## Ni(CH3C(CH2)CH3) on the Al-terminated NiAl(100) surface
rev-vdW-DF2 results
Bader net charge Q_ads: -1.88 e
adsorption-induced work function shift Δφ for a surface area of 1.0 nm² per adsorbate: -0.22 eV
highest harmonic wavenumber of the adsorbate: 3015 cm^-1

## EtOH adsorbed on Ge(100)-(2×1), with one SH and one H on each dimer, and every SH on the same side of the row, adsorbed as the whole molecule, 0.78 per square nanometre
r2SCAN+rVV10 results
sum of the net atomic Bader charges over the adsorbate: -0.01 e
ΔE_vac on adsorption: -0.31 eV

## Ir(C2H4)2Cp adsorbed on Ir(111) precovered with 5.6 NH per nm², simulation cell of 1.61 nm² in the surface plane
rev-vdW-DF2 results
remark: the search may have missed a lower arrangement of the layer
Bader net charge Q_ads: 0.01 e
work function change upon adsorption, ΔΦ: -0.05 eV
highest harmonic wavenumber of the adsorbate: 3158 cm^-1

## H2O2/GaAs(110), clean surface, adsorbed as the whole molecule, 0.74 per square nanometre
r2SCAN+rVV10 results
remark: at best metastable, as a reacted form is lower in r2SCAN+rVV10
sum of the net atomic Bader charges over the adsorbate: -0.07 e
ΔE_vac on adsorption: 0.10 eV

## ZrCl4 adsorbed on bare tetragonal SrTiO3(001) with SrO termination, adsorbed as the whole molecule, 0.83 per square nanometre
r2SCAN+rVV10 results
remark: the real surface's reconstruction is left out; a bond of the surface opens
sum of the net atomic Bader charges over the adsorbate: -0.47 e
ΔE_vac on adsorption: 1.94 eV

## MoO2Cl2 at Si-terminated MoSi2(112) (tetragonal polymorph) precovered by 6.5 CH3 per nm², simulation cell of 1.24 nm² in the surface plane
rev-vdW-DF2 results
remark: the surface itself rearranges; the layer rearranges into a higher form than its reference, and a lower one may exist; it may split as it lands; the layer has a lower arrangement that the search missed; may include a further rebuilding of the surface
Bader net charge Q_ads: -2.99 e
work function change upon adsorption, ΔΦ: 0.68 eV
highest harmonic wavenumber of the adsorbate: 635 cm^-1

## CC(O)O/Pt(111)
rev-vdW-DF2 results
Bader net charge Q_ads: -0.58 e
adsorption-induced work function shift Δφ for a surface area of 1.29 nm² per adsorbate: 0.66 eV
highest harmonic wavenumber of the adsorbate: 1715 cm^-1

## SF6 on rutile SnO2(110) with a fluorinated surface of 4.7 terminal and 4.7 bridging F per nm², adsorbed as the whole molecule, 0.78 per square nanometre
r2SCAN+rVV10 results
sum of the net atomic Bader charges over the adsorbate: 0.00 e
ΔE_vac on adsorption: -0.16 eV

## atomic P adsorbed on Cu(111)
rev-vdW-DF2 results
Bader net charge Q_ads: -0.24 e
adsorption-induced work function shift Δφ for a surface area of 0.9 nm² per adsorbate: 0.18 eV
highest harmonic wavenumber of the adsorbate: 317 cm^-1

## CF2 adsorbed on bare 4H-SiC(11-20), coverage 0.93 per nm², intact
r2SCAN+rVV10 results
remark: at best metastable, as a reacted form is lower in r2SCAN+rVV10
sum of the net atomic Bader charges over the adsorbate: -0.67 e
ΔE_vac on adsorption: 0.20 eV

## Si3H8 on Ru/Si-terminated RuSi(110) (CsCl type) with 14.4 Si/nm² precoverage, simulation cell of 0.97 nm² in the surface plane
rev-vdW-DF2 results
Bader net charge Q_ads: -0.05 e
work function change upon adsorption, ΔΦ: 0.03 eV
highest harmonic wavenumber of the adsorbate: 2149 cm^-1

## Al(N(CH3)2)Br adsorbed on Al-terminated D023-ZrAl3(110)
rev-vdW-DF2 results
Bader net charge Q_ads: -0.65 e
adsorption-induced work function shift Δφ for a surface area of 1.47 nm² per adsorbate: -0.04 eV
highest harmonic wavenumber of the adsorbate: 2980 cm^-1

## Al(CH3)2(ads) on (Al,Rh)-terminated RhAl(110) with CH3(ads) already present at 7.9 nm⁻², simulation cell of 1.01 nm² in the surface plane
rev-vdW-DF2 results
Bader net charge Q_ads: 0.64 e
work function change upon adsorption, ΔΦ: -0.15 eV
highest harmonic wavenumber of the adsorbate: 3047 cm^-1

## iPr-amd adsorbed on Al-terminated Ni2Al3(10-11), iPr-amd: N,N'-diisopropylacetamidinate
rev-vdW-DF2 results
Bader net charge Q_ads: -1.04 e
adsorption-induced work function shift Δφ for a surface area of 1.93 nm² per adsorbate: -0.59 eV
highest harmonic wavenumber of the adsorbate: 3127 cm^-1

## Ni(CO)4 adsorbed on Ni/Si-terminated NiSi(111) precovered with 7.8 Ni per nm², 1.16 nm² cell
rev-vdW-DF2 results
remark: an adsorbed state may be short-lived; it may split as it lands
Bader net charge Q_ads: -0.66 e
work function change upon adsorption, ΔΦ: 0.31 eV
highest harmonic wavenumber of the adsorbate: 2053 cm^-1

## CH3O adsorbed on Mo(321) precovered with 10.8 F per nm², 1.11 nm² cell
rev-vdW-DF2 results
Bader net charge Q_ads: -0.50 e
work function change upon adsorption, ΔΦ: -0.21 eV
highest harmonic wavenumber of the adsorbate: 3067 cm^-1